With DFT-PBEsol, we obtain for MnFe3Ni3Co [Pmm2] a longest distance from Co to its first shell of neighbours of 2.829 Å.
With DFT (LDA), we obtain for HfZrI4Cl4 [P2] (remark: doubtful) a hole mass (harmonic mean over directions) of 1.093 m_e.
Calculations on TiSe2O6 [P2_1/c] (+1.5% equibiaxial strain in (100)) with DFT-PBE yield an energy relative to the unstrained cell of 0.909 meV/atom and a mean in-plane stress, positive in tension of 0.574 GPa.
With PW91, we obtain for antiperovskite Ni3GaC a calculated band gap of 0.00 eV.
Calculations on MnP-type VAs with DFT-PBE yield a volume of 15.6 Å³/atom.
With DFT-PBEsol, we obtain for SnSi2Ge3 [Imm2] a transverse speed of sound in a polycrystal of 3.185 km/s and an elastic Debye temperature of 367.1 K.
Calculations on CuAl2 [Fm-3m] (on the lattice of AuAl2) with EAM (force field) yield an elastic constant C11 of 21.08 GPa, an elastic constant C12 of 34.85 GPa and an elastic constant C44 of -27.35 GPa.
Calculations on B2 PdCu with DFT-r2SCAN yield a Poisson's ratio (Hill average) of 0.369.